Calculated properties

Formula	Symmetry	System	Theory	Remark	Result	measured
PdAgO<sub>2</sub>	No. 47	+2% (001) biaxial strain	PBEsol+DMFT	-	maximum long-time d-shell magnetic moment in the paramagnetic phase 0.007 μB; instantaneous d-shell moment (maximum over sites) 0.870 μB; quasiparticle mass enhancement 1/Z 1.018	-
Mg<sub>2</sub>ScWS<sub>5</sub>O	No. 1	-	r2SCAN meta-GGA	-	density ρ 4.080 g/cm^3; mean distance to the closest neighbouring atom 2.260 Å; unit cell dimension a 6.118 Å; lattice constant b 6.233 Å; unit cell dimension c 6.415 Å; mean nearest-neighbour (NN) distance of oxygen for a coordination number of 4 2.335 Å	-
HfZrRuZn	No. 139	-	PBEsol+DMFT	-	maximum long-time d-shell magnetic moment in the paramagnetic phase 0.088 μB; instantaneous d-shell moment (maximum over sites) 1.475 μB; quasiparticle mass enhancement 1/Z 1.050	-
CoCuSn8	C222	on the lattice of CuPtSn8	HISS	-	average DOS within approximately ±0.2 eV of the Fermi level 0.276 states/eV per atom	-
Cs2RbMg3H9	R-3m	-	HSE06 hybrid DFT	-	unit cell dimension a 6.152 Å; unit cell dimension c 22.21 Å; density ρ 2.965 g/cm^3; mean distance to the closest neighbouring atom 2.220 Å; minimum first-shell coordination distance d<sub>min</sub> of Rb 3.076 Å; longest Rb bond length in the first coordination shell 3.159 Å	-
RuPb<sub>2</sub>	No. 140	-	DFT-LDA	doubtful: it includes the strain energy of another functional's geometry	ΔH<sub>f</sub> 0.25 eV/atom	-
LaFe<sub>2</sub>Si	No. 166	-	rVV10	-	average DOS within approximately ±0.2 eV of the Fermi level 0.666 states/eV per atom; average Fermi velocity 3.104 10⁵ m/s; spin polarisation in the vicinity of the Fermi level 5.97 %; largest single-site spin moment (m<sub>max</sub>) 1.436 μB	-
cadmium diarsenide (CdAs<sub>2</sub>)	No. 98	-	r2SCAN meta-GGA	-	elastic constant C<sub>44</sub> 32.98 GPa; ν (Hill average) 0.289	-
Sr2Ga3Al	P-6m2	-	r²SCAN+SOC	-	atomic volume 26.2 Å3/atom	-
RuGa2	Fddd	at 1.5 GPa	r2SCAN meta-GGA	-	calculated energy band gap 0.27 eV	RuGa2 (Fddd) at ambient pressure: band gap 0.42 eV (thermal gap)
Ti<sub>3</sub>RuRh<sub>2</sub>	No. 123	-	MS2	-	average DOS within approximately ±0.2 eV of the Fermi level 0.957 states/eV per atom	-
Cs2RbInF4	P2/m	-	HSE12s	-	calculated minimum direct band gap 4.359 eV; Voigt–Reuss–Hill shear modulus 9.43 GPa; VRH-averaged elastic modulus E 25.35 GPa; ν (Hill average) 0.344; longitudinal sound speed in the polycrystalline material 2.949 km/s; polycrystalline transverse sound velocity 1.438 km/s	-
Ta<sub>3</sub>W<sub>2</sub>Ti	No. 123	-	PET-OMat-S (machine-learned potential)	-	elastic constant C<sub>44</sub> 41.71 GPa; ν (Hill average) 0.382; longitudinal sound speed in the polycrystalline material 4.063 km/s; polycrystalline transverse sound velocity 1.773 km/s; Debye temperature (elastic) 230.4 K	-
LaInSiSn	No. 47	-	DFT (PBEsol)	without LO-TO splitting	highest phonon wavenumber at q = 0 (without LO–TO splitting) 200 cm⁻¹	-
MgV<sub>2</sub>Br<sub>6</sub>	No. 12	fixed MgV<sub>2</sub>Cl<sub>6</sub> cell	r²SCAN+D3(BJ)	without LO-TO splitting	highest phonon wavenumber at q = 0 (without LO–TO splitting) 323 cm⁻¹	-
TaRu<sub>5</sub>Si<sub>4</sub>	No. 123	external pressure of 8 GPa	SCAN+rVV10	-	atomic volume 12.4 Å3/atom	-
Hf<sub>2</sub>CrN	No. 71	-	PET-OMat-S (machine-learned potential)	-	incompressibility 148 GPa	-
YZr<sub>2</sub>N<sub>3</sub>	No. 139	-1% (001) biaxial strain	AM05	-	atomic volume 12.3 Å3/atom	-
ZnCdAlGa<sub>3</sub>O<sub>8</sub>	No. 2	-	DFT (PBEsol)	-	atomic volume 10.6 Å3/atom	-
In<sub>2</sub>Ti<sub>2</sub>O<sub>7</sub>	No. 12	-3% (001) biaxial strain	MACE-MPA-0 (machine-learned potential)	without LO-TO splitting	highest phonon wavenumber at q = 0 (without LO–TO splitting) 853 cm⁻¹	-
Ca<sub>2</sub>InGaP<sub>2</sub>	No. 99	external pressure of 3 GPa	HISS	-	atomic volume 23.3 Å3/atom	-
MgHf2In3	P4/mmm	-	r2SCAN meta-GGA	-	unit cell dimension a 3.126 Å; unit cell dimension c 13.32 Å; density ρ 9.256 g/cm^3; mean distance to the closest neighbouring atom 3.112 Å; mean nearest-neighbour (NN) distance of hafnium for a coordination number of 12 3.120 Å	-
Sn<sub>2</sub>TeSe<sub>5</sub>S	No. 8	-	HSE06+D3(BJ)	-	ΔH<sub>f</sub> -0.30 eV/atom	-
Fe2CoGe	P4/mmm	-	r2SCAN meta-GGA	doubtful	ΔH<sub>f</sub> -0.06 eV/atom	-